Computed values

- ZnHgSe2 in Cm, (010) surface plane, 4.1-Å-thick slab: r2SCAN+rVV10 calculated smallest direct gap 1.919 eV
- AlNiGe in F-43m, Zn on the Ni site, 1 of 8 replaced: MS-B86bl (remark: doubtful: it includes the strain energy of another functional's geometry) substitution energy 1.5 eV
- kyanite (Al2SiO5), Ag on the Al site (site 4 of 4), 1 of 8 replaced: HSE06 calculated widest gap near the Fermi level 3.946 eV, calculated gap between filled and empty levels 1.679 eV, net spin moment of the cell 2 μB, largest spin moment on one atom 0.915 μB [lab value: undoped Al2SiO5 (kyanite, P-1): band gap 9.4 eV (300 K, normal-incidence specular reflectance)]
- anti-CdI2-type Ti2O in P-3m1: WC density of states within about 0.4 eV of the Fermi level 0.418 states/eV per atom
- La4CaTe5 in I4/mmm: r²SCAN density of states within about 0.4 eV of the Fermi level 0.595 states/eV per atom
- Ta4ZrC5 in I4/mmm, (001) surface plane, 11.2-Å-thick slab: optB88-vdW calculated band gap 0.0 eV
- Pd2PtRu3Si3 in Pm: HISS density of states within about 0.4 eV of the Fermi level 0.399 states/eV per atom
- In3AsS3 in Cm, (010) surface, 10.1 Å film: HSE03 calculated band gap 1.8 eV
- Zn3Ag4 in I4/mmm, (100) surface plane, 7.6-Å-thick slab: HSE06 (remark: doubtful: it includes the strain energy of another functional's geometry) surface energy 1.0 J/m²
- HfTi2GeO8 in Immm, (001) surface, 9.8 Å film: GGA-PBEsol calculated smallest direct gap 1.472 eV
- Bi2NiF8, ultrathin sheet: HISS ionization potential 9.8 eV
- ThAu2In in Fm-3m, (110) surface, 12.5 Å film: GGA-PBEsol work function 4.0 eV
- rock-salt GaN in Fm-3m, Pt substituting for Ga, 1 in 27: r²SCAN substitution energy 3.3 eV
- Zr2TaNbTe8 in P-3m1, Bi substituting for Te (site 1 of 4), 1 in 24: TASK density of states within about 0.4 eV of the Fermi level 0.415 states/eV per atom
- Nb2IrS6 in C2/m, sheet, 2 layers: vdW-DF calculated band gap 0.0 eV
- ZnPb3STe3 in Amm2, (110) surface plane, 10.3-Å-thick slab: r²SCAN electron affinity 3.6 eV